Computed values

Compound & Symmetry & Functional & Mean electron mass [electron masses] \\
\hline
SrAg2Te2 & I4/mmm & DFT (PBEsol) & 0.20 \\
orthorhombic ordered Cs2Ba0.5Ca0.5Cl2I0.5Br1.5 & Amm2 & DFT (PBEsol) & 0.37 \\